First-principles data

crystal  system  functional  remark  result
OH-terminated amorphous SiO2 (4.1 OH nm⁻²)  reaction (O)2Ta(NMe2)3* + H2O → (O)2Ta(NMe2)2(OH)* + HNMe2 (co-reactant's ligand exchange; following O-H* + Ta(NMe2)5 → O-Ta(NMe2)4* + HNMe2 and then O-H* + O-Ta(NMe2)4* → (O)2Ta(NMe2)3* + HNMe2; the grafted Ta is bonded to two O of the surface), in-plane supercell area of 1.45 nm²  HSE06-D3(BJ)//r²SCAN+rVV10  one patch of a glass that a learned potential made  calculated HOMO–LUMO gap of the thin slab before reaction (including surface states) 4.80 eV; highest occupied level of the slab relative to the vacuum level before the reaction -6.05 eV; E_LUMO of the slab vs. vacuum (before the step) -1.24 eV; calculated thin-slab Eg at the TS including surface states 4.60 eV; calculated post-reaction bandgap of the thin slab with surface states included and any volatile product desorbed 4.81 eV; position of the slab's highest filled level on the vacuum scale following the reaction and release of any volatile product -6.44 eV
amorphous In-Ga-Zn oxide (In:Ga:Zn = 2:1:3)  In atom (bonded to 5 O; to 6 O without the defect; 2.60 Å from the defect) at an O vacancy with one H 2.6 Å away (charge -1; as H on metal; the missing O was bonded to 3 In and 1 Zn; the metals nearest to the vacant site are In at 1.8 Å, Zn at 2.3 Å, In at 2.3 Å, In at 2.6 Å and Zn at 2.8 Å)  LAK on r²SCAN geometries  such values missed their lab check, which had only other elements; a learned potential made the glass; it may ionize in a larger cell; metals trap two of the electrons, and in HSE06 such forms are almost never as stable as charge +1  ¹¹⁵In NMR quadrupolar coupling parameter C_Q 232 MHz
a-In–Ga–Zn–O with cation ratio In:Ga:Zn = 1:2:1  O atom (bonded to 1 In and 2 Ga; 2.98 Å from the defect) at interstitial H (charge -1; as H on metal; nearest metals Ga at 1.7 Å, In at 2.1 Å, Zn at 3.5 Å, Ga at 3.6 Å and Ga at 3.8 Å)  r²SCAN  not checked against measurements; a learned potential made the glass; usually not the lowest form at this charge; includes a lasting rearrangement of the glass; without the cell's charged background, about 0.2 eV higher per unit of positive charge; with the core hole its sign may differ  initial-state contribution to the O 1s binding energy shift from the average over O atoms in the defect-free film 0.12 eV; initial-state oxygen 1s core-electron binding energy minus that of the same atom without the defect 0.03 eV
La-doped HfO2/SiO2 on Si(001)  O atom (bonded to 2 Si at 1.63 to 1.64 Å with an angle of 142°; 3.8 Å from the defect's centre; 2.0 Å into the amorphous SiO2 from the SiO2/HfO2 interface nearest the channel's lower face) at a Si dangling bond (backed by two Si and one O) with added OH (charge 0; 0.7 Å into the amorphous SiO2 from the Si/SiO2 interface at the channel's lower face) in a stack  HSE06 ΔSCF  atoms' shifts narrowly missed their lab check; one small model of the interface  O 1s XPS chemical shift from the mean line inside the amorphous SiO2 on the top face of the channel in the defect-free stack 0.01 eV
hydroxylated MgO(111) with 6.6 of its 13.1 bridging OH groups per nm² replaced by F  removal of one surface atom as MgF2(g), surface area of 0.92 nm² per cell  HSE06//r²SCAN+rVV10  not checked against measurements; an upper bound  removal energy at the easiest site found, with any ligands taken from the surface 6.39 eV
surface reaction Al(CH3CH(CH2)CH3)(CH2CHCH2)(ads) → Al(CH3CH(CH2)CH3)(ads) + CH2CHCH2(ads) on the Al termination of Ni2Al3(10-11)  -  harmonic transition-state theory on rev-vdW-DF2  this method missed its lab check on barriers; the saddle has no imaginary mode on a rigid slab; the barrier may be too low, as DFT didn't follow the whole path  log10 k_fwd (s⁻¹) at 200 °C 11.1; log10 k_fwd (s⁻¹) at 300 °C 11.3; log10 k_fwd (s⁻¹) at 400 °C 11.5; log10 of the reverse rate coefficient in s⁻¹ per surface site at 300 °C, for unit coverages of the reacting species 5.9
protonolysis reaction GaH2(CH3)(g) + H2(g) → GaH3(g) + CH4(g)  -  ωB97X-D3(BJ)  -  activation entropy at 298 K and 1 bar relative to the separated reactants on the singlet surface -120.2 J/(mol K); vibrational zero-point component of Δ‡H on the singlet PES referenced to the separated reactants 13.1 kJ mol⁻¹
In on P's site near the interface of Al2O3 on In-terminated InP(001)  4.7 Å into the InP from interface 2, the lower cation-terminated (001) face of InP against Al2O3, at a site bonded to 4 In, Fermi level at the VBM of InP, against tetragonal In and black P  r²SCAN  one site in one model; includes a wider rearrangement of the stack; not converged with the cell's size; not checked against measurements  E_form(q = +4) 1.87 eV; E_form(q = +3) 1.90 eV